First-principles data

r²SCAN+rVV10 gives SiH3(NEt2) adsorbed on Si0.5Ge0.5(100)-(2×1), with one H on each dimer atom (undissociated, 0.82 molecules/nm²) (remark: one random arrangement of the alloy) an adsorbate charge state from Bader charge analysis (net charge, electron gain negative) of -0.02 e and a vacuum level shift upon adsorption of -0.25 eV.
r²SCAN+rVV10 gives NH$_3$ on an unpassivated Si(100) wafer surface, p(2×2) with buckled dimers (undissociated, 0.85 molecules/nm²) an adsorbate charge state from Bader charge analysis (net charge, electron gain negative) of 0.02 e and a vacuum level shift upon adsorption of -0.84 eV.
r²SCAN+rVV10 predicts that SiMe3(NHSiMe3) adsorbed on amorphous Si3N4 with 4.3 NH2 and 4.3 NH per nm² (coverage 0.86 per nm², intact) (remark: one small patch, and a learned potential made the glass; the surface is metastable, as it has a lower form) has an adsorbate charge state from Bader charge analysis (net charge, electron gain negative) of -0.03 e and a vacuum level shift upon adsorption of 0.50 eV.
rev-vdW-DF2 predicts that the Ta(CH$_3$)$_2$ adsorbate on an ε-TaN(10$\bar{1}$1) slab with N termination has a sum of net atomic Bader charges over the adsorbate of 0.64 e, a ΔΦ upon adsorption (1 adsorbate per 1.12 nm²) of -0.14 eV and a highest harmonic vibrational frequency of the adsorbate of 2975 cm-1.
r²SCAN+rVV10 gives RuCp2 adsorbed on a free monolayer of WSe2 (undissociated, 0.66 molecules/nm²) an adsorbate charge state from Bader charge analysis (net charge, electron gain negative) of -0.02 e and a vacuum level shift upon adsorption of -0.10 eV.
rev-vdW-DF2 predicts that SiH_ads on molybdenum (321) (remark: some starts fell apart, so it may be short-lived) has a sum of net atomic Bader charges over the adsorbate of -0.51 e, a ΔΦ upon adsorption (1 adsorbate per 1.11 nm²) of 0.04 eV and a highest harmonic vibrational frequency of the adsorbate of 1311 cm-1.
r²SCAN+rVV10 gives NH$_2$ adsorption on fluorinated β-Ga$_2$O$_3$(010) (2.9 F_t and 8.7 F_br per nm²) (undissociated, 0.73 molecules/nm²) (remark: the surface is metastable, as it has a lower form) an adsorbate charge state from Bader charge analysis (net charge, electron gain negative) of 0.17 e, a vacuum level shift upon adsorption of -0.69 eV and an absolute Hirshfeld spin moment of the adsorbate of 0.94 μ_B.
rev-vdW-DF2 gives Al(CH3)2Cl adsorbed on Al-terminated γ-TiAl(110) precovered with 8.8 Cl per nm² (cell cross-section 1.37 nm^2) (remark: the surface itself rearranges; the layer rearranges into a lower form than its reference; an adsorbed state may be short-lived; the search may have missed a lower arrangement of the layer; may include a further rebuilding of the surface; the layer is metastable) a sum of net atomic Bader charges over the adsorbate of 0.01 e, a work-function difference between the surface with and without the adsorbate of 0.11 eV and a highest harmonic vibrational frequency of the adsorbate of 3023 cm-1.
r²SCAN+rVV10 gives PH$_3$ on the unhydroxylated clean wz-ZnO(10$\bar{1}$0) surface (undissociated, 0.75 molecules/nm²) an adsorbate charge state from Bader charge analysis (net charge, electron gain negative) of 0.19 e and a vacuum level shift upon adsorption of -0.63 eV.
rev-vdW-DF2 gives HfCl adsorbed on Si-terminated HfSi(210) (axes b < c < a) a sum of net atomic Bader charges over the adsorbate of 0.25 e, a ΔΦ upon adsorption (1 adsorbate per 1.07 nm²) of -0.33 eV and a highest harmonic vibrational frequency of the adsorbate of 285 cm-1.
r²SCAN+rVV10 predicts that BuOH adsorbed on bare Ru(0001) (undissociated, 0.99 molecules/nm²) has an adsorbate charge state from Bader charge analysis (net charge, electron gain negative) of 0.00 e and a ΔΦ$_{ads}$ of -1.16 eV.
r²SCAN+rVV10 gives HfCl$_4$(ads) on dehydrated amorphous SiO$_2$, 1.4 free OH per 100 Å², strained Si exposed (undissociated, 0.69 molecules/nm²) (remark: one small patch, and a learned potential made the glass; the surface is metastable, as it has a lower form; at best metastable, as a reacted form is lower in r2SCAN+rVV10) an adsorbate charge state from Bader charge analysis (net charge, electron gain negative) of -0.02 e and a vacuum level shift upon adsorption of 0.22 eV.
rev-vdW-DF2 predicts that CHNH2 adsorbed on Mo/Si-terminated tetragonal MoSi2(110) has a sum of net atomic Bader charges over the adsorbate of -1.20 e, a ΔΦ upon adsorption (1 adsorbate per 1.25 nm²) of -0.56 eV and a highest harmonic vibrational frequency of the adsorbate of 3381 cm-1.
rev-vdW-DF2 gives SiH$_3$SiH$_2$ on the Co/Si-terminated (100) surface of CoSi a sum of net atomic Bader charges over the adsorbate of 0.06 e, a ΔΦ upon adsorption (1 adsorbate per 1.17 nm²) of 0.06 eV and a highest harmonic vibrational frequency of the adsorbate of 2104 cm-1.
rev-vdW-DF2 predicts that SiCl2 adsorbed on Ni/Si-terminated NiSi(111) precovered with 3.5 Cl per nm² (1.16 nm² cell) has a sum of net atomic Bader charges over the adsorbate of -0.09 e, a work-function difference between the surface with and without the adsorbate of 0.11 eV and a highest harmonic vibrational frequency of the adsorbate of 476 cm-1.
r²SCAN+rVV10 gives MoOCl$_4$ adsorbed at the bare (111) facet of Cu$_2$O (undissociated, 0.81 molecules/nm²) (remark: partly dissociated, with a bond stretched by over 18%; the gap nearly closes, so it's sensitive to the cell and method; distant slab atoms move, so it may depend on the cell's size; the surface is metastable, as it has a lower form; at best metastable, as a reacted form is lower in r2SCAN+rVV10) an adsorbate charge state from Bader charge analysis (net charge, electron gain negative) of -0.81 e, a vacuum level shift upon adsorption of 0.86 eV and an absolute Hirshfeld spin moment of the adsorbate of 0.90 μ_B.